DFT results

[r²SCAN's bands with HSE06's correction to the gap (with spin-orbit coupling)] LuSnSbO6 [P312], temperature: 300, carriers: electrons, doping: 19: calculated band gap with SOC = 4.82 eV
[DD-r²SCANH with spin-orbit coupling] AcBrCl2 [Cmcm]: smallest vertical gap relative to the band gap E_g, both from DD-r2SCANH = 0.26 eV
[r²SCAN+U] FeCrO3 [R-3]: maximum local magnetic moment = 3.90 μB, μ_0M = 0.47 T, E(lowest non-FM order) − E(FM) = -143.4 meV per magnetic atom
[hybrid DFT (HSE06)] DyCuW2O8 [P-1] (remark: 4f levels left out): calculated minimum direct band gap = 2.70 eV